First-principles data

| crystal | symmetry | system | functional | remark | result |
|---|---|---|---|---|---|
| ZrIr2SiGe | I4mm | - | PET-OMat-S (machine-learned potential) | without LO-TO splitting | highest optical phonon frequency at Γ 532 cm-1 |
| Cs3RbO2 | P-4m2 | - | SCAN+rVV10 | - | reciprocal of the direction-averaged inverse hole effective mass 2.404 m_e |
| VMo2NbS8 | P2/m | - | PET-OMAD-S (machine-learned potential) | - | bulk modulus B_0 92 GPa |
| Pb4SnSe5 | R-3m | at 1.5 GPa | DFT-HSE06 | - | change in cell volume -2.732 % |
| Ru2Pt7 | P-31m | - | DFT-PBEsol | - | density 19.75 g/cm3; nearest-neighbor distance averaged over all atoms 2.709 angstrom; a-axis length 4.764 angstrom; unit cell dimension c 6.707 angstrom; average Ru-site bond length (12 nearest neighbors) 2.729 angstrom |
| CrV₂WN₄ | P6̄m2 | [0001] axis strained by +3%, remaining dimensions unchanged | DFT-r2SCAN | - | nearest-neighbor distance averaged over all atoms 2.100 angstrom; minimum first-shell distance around V 2.071 angstrom; maximum first-shell V–neighbour separation r_max 2.139 angstrom |
| BaScSiF | P4/nmm | - | DFT-r2SCAN | doubtful | reciprocal of the direction-averaged inverse hole effective mass 1.125 m_e |
| RhAgCuAl₅ | P3m1 | - | DFT-HSE06 | - | electronic density of states near the Fermi level (within about 0.2 eV) 0.242 states/eV per atom |
| HfCo3B2 | P6/mmm | on the lattice of VCo3B2 | DFT (LDA) | - | net magnetization 0.00 μB/atom |
| Pt₂Co₃In₃ | P6̄2m | - | optPBE-vdW | - | electronic density of states near the Fermi level (within about 0.2 eV) 0.955 states/eV per atom; spin polarization near the Fermi level -71.16 %; largest single-site spin moment (m_max) 1.309 Bohr magnetons |
| BaPbSn2O6 | Pmm2 | -4.5% biaxial strain in the (010) plane, other dimensions held | SevenNet-l3i5 (machine-learned potential) | - | strain energy E_s 65.66 meV per atom; average of the two in-plane principal stresses (tension taken as positive) -18.23 GPa |
| CSe2 | R-3m | - | r²SCAN+D3(BJ) | - | calculated band gap 2.34 eV |
| TiMoCo₆ | P4/mmm | P4/mmm site ordering, fraction of unlike pairs = 33% | EAM (force field) | - | volume per atom 12.5 A^3/atom |
| CoNiGa₂ | P4/mmm | P4/mmm site ordering, fraction of unlike pairs = 33% | DFT-r2SCAN | - | volume per atom 11.7 A^3/atom |
| Cs₂K₄I₅Br | Amm2 | +5.4% [001]/[010] shear strain | HISS+SOC | - | calculated minimum direct energy gap 4.821 eV; reciprocal of the direction-averaged inverse hole effective mass 1.044 m_e; strain energy E_s 1.244 meV per atom; tangential stress 0.166 GPa |
| C₄H₁₆Cl₆N₂Pt | Immm | 8 GPa | rVV10 | - | calculated minimum direct energy gap 1.601 eV |
| BaMg2LaFe | P4/mmm | P4/mmm order | DFT-r2SCAN | - | a-axis length 5.399 angstrom; unit cell dimension c 4.852 angstrom; density 4.470 g/cm3; nearest-neighbor distance averaged over all atoms 2.776 angstrom |
| AgCuCdSiTe₄ | I4̄ | -0.8% biaxial strain parallel to (001) | DFT (LDA) | - | calculated minimum direct energy gap 0.292 eV |
| Rb₂CsRuF₆ | Fm3̄m | - | WC | - | net magnetization 0.10 μB/atom |
| Nb₂FeCoNi₂GaAl | Pmm2 | - | DFT-r2SCAN | - | E_form -0.34 eV per atom |
| Cu₆InO₈ | Fm3̄m | - | rSCAN | doubtful: it includes the strain energy of another functional's geometry | E_form -0.92 eV per atom |
| YbPdAs | P6̄2m | 6 GPa | DFT-HSE06 | 4f levels left out | calculated band gap 0.00 eV |
| TiW2NiSi4 | Pm | -1.2% uniaxial strain along [010] | PET-OMat-S (machine-learned potential) | doubtful: it relaxed to a cell whose proportions differ from the given one's by over 8% | volume per atom 13.8 A^3/atom |
| Ruddlesden–Popper K₃Cd₂F₇ | I4/mmm | - | TM | doubtful | reciprocal of the direction-averaged inverse hole effective mass 1.331 m_e |